crystal & space group & case & functional & result \\
\hline
Mo3Se4 & R-3 & Ti substituting for Mo, 1 in 12 & r²SCAN & lattice parameter a 9.845 Å; lattice parameter c 11.22 Å; mean dopant-site bond length (CN = 9) 2.767 Å; lattice volume change on a per-atom basis -0.216 % \\
Nb4Sn3 & I4/mmm & - & r²SCAN & lattice parameter a 3.604 Å; lattice parameter c 21.15 Å \\
Ba3Ga3Si2NbO14 & P321 & Ge substituting for Si, 1 in 4 & r²SCAN & lattice parameter a 8.567 Å; lattice parameter c 5.205 Å; mean dopant-site bond length (CN = 4) 1.753 Å; lattice volume change on a per-atom basis 0.797 % \\
Ca-Mg-Cu compound CaMgCu & P31m, no. 157 & - & r²SCAN & lattice parameter a 7.568 Å; lattice parameter c 4.115 Å \\